{"formula": "hydroxylated monoclinic HfO2(-111) surface (2.3 terminal OH/nm², 2.3 bridging OH/nm²)", "case": "surface O atom (bonded to H and Hf, and to Zr of the adsorbate; level with the adsorbate-free surface's top heavy atom) beside intact adsorbed Zr(NMe2)4, surface concentration Γ = 0.76 nm⁻²", "xc": "r²SCAN ΔSCF on r²SCAN+rVV10 geometries", "remark": "its lab check passed, but had no case like this; at best metastable, as a reacted form is lower", "core-level O 1s binding energy (from the vacuum level of the adsorbate-free surface, calibrated to one measured line) [eV]": 536.88, "core-level O 1s binding-energy shift (relative to the substrate's own line) [eV]": 1.67, "initial-state part of the O 1s shift (relative to the substrate's own line) [eV]": 0.82, "final-state (screening) part of the O 1s shift (relative to the substrate's own line) [eV]": 0.85}
{"formula": "amorphous SiO2 with 4.1 OH groups/nm²", "case": "surface O atom (bonded to Si, and to Hf of the adsorbate; 0.5 Å below the adsorbate-free surface's top heavy atom; one of 3 alike) beside the adsorbed product of the step O-H* + (O)2Hf(C5H5)(NMe2)* → (O)3Hf(C5H5)* + HNMe2 (earlier: HfCp(NMe2)3 binds at O-H and loses NMe2 as HNMe2, then the grafted group loses NMe2 as HNMe2 to another O-H), surface concentration Γ = 0.69 nm⁻²", "xc": "HSE06 ΔSCF on r²SCAN+rVV10 geometries", "remark": "its lab check passed, but had no case like this; one small patch, and a learned potential made the glass; the surface is metastable, as it has a lower form; the product may have lower forms", "core-level O 1s binding energy (from the vacuum level of the adsorbate-free surface, calibrated to one measured line) [eV]": 537.07, "core-level O 1s binding-energy shift (relative to the substrate's own line) [eV]": -1.10}
{"formula": "amorphous Al2O3 with 7.2 OH groups/nm²", "case": "surface O atom (bonded to H and 2 Al; donating an H bond to Cl; 2.4 Å below the adsorbate-free surface's top heavy atom) beside intact adsorbed Si(nPr)Cl3, surface concentration Γ = 0.90 nm⁻²", "xc": "PBEsol ΔSCF on r²SCAN+rVV10 geometries", "remark": "its lab check passed, but had no case like this; one small patch, and a learned potential made the glass; the surface is metastable, as it has a lower form; at best metastable, as a reacted form is lower; a bond of the surface opens", "core-level O 1s binding energy (from the vacuum level of the adsorbate-free surface, calibrated to one measured line) [eV]": 538.11, "core-level O 1s binding-energy shift (relative to the substrate's own line) [eV]": 2.07}